Calculated properties

r²SCAN gives Na5MoO4N (Cmcm, #63) an elastic stiffness constant C11 of 124 GPa, an elastic stiffness constant C12 of 49.3 GPa, an elastic stiffness constant C13 of 22.2 GPa, an elastic stiffness constant C22 of 101 GPa, an elastic stiffness constant C23 of 42.0 GPa and an elastic stiffness constant C33 of 122 GPa.